Crystal & Case & Method & Remark & Result \\
\hline
amorphous Si$_{2}$N$_{2}$O network & reaction Si-O + CH3OH → Si-OCH3 + H-O of one molecule with one Si-O bond, once the molecule has reacted with one 1.63 Å bond chosen for a low TS, where the attacked Si had bonds to 3 O and 1 N, and the leaving O to 2 Si with a bond angle of 122° & r2SCAN+rVV10 & a learned potential made the glass; the attacked bond doesn't fully break & internuclear distance r between the attacked silicon and the leaving oxygen 1.96 Å; distance of the molecule's oxygen atom from the attacked silicon atom 1.64 Å; separation between the incoming molecule's O and the transferred H 2.01 Å; distance between the leaving-group oxygen and the transferring hydrogen 0.99 Å \\
low-density a-SiO$_{2}$ & reaction Si-O + HCl → Si-Cl + H-O of one molecule with one Si-O bond, post-reaction structure for one scissile bond (1.62 Å, chosen for a low TS), attacked Si center bound to 4 O, leaving-group O to 2 Si at 129° to the scissile bond & r2SCAN+rVV10 & the glass is a bond-switching model; the attacked bond doesn't fully break & internuclear distance r between the attacked silicon and the leaving oxygen 1.85 Å; distance of the molecule's chlorine atom from the attacked silicon atom 2.19 Å; separation between the incoming molecule's Cl and the transferred H 2.12 Å; distance between the leaving-group oxygen and the transferring hydrogen 0.99 Å \\
borosilicate glass with four B to 15 Si (modelled as Si30B8O72) & reaction Si-O + H2 → Si-H + H-O of one molecule with one Si-O bond, at one 1.62 Å bond picked for a low transition state, with the attacked Si bonded to 4 O, and the leaving O to 1 B and 1 Si at an angle of 136° to the bond, with the molecule beside it, before it reacts & r2SCAN+rVV10 & the glass is a bond-switching model & internuclear distance r between the attacked silicon and the leaving oxygen 1.62 Å; distance between the attacked Si and the attacking H of the molecule 3.54 Å; distance of the transferred hydrogen from the incoming molecule's attacking hydrogen 0.75 Å; distance between the leaving-group oxygen and the transferring hydrogen 2.86 Å \\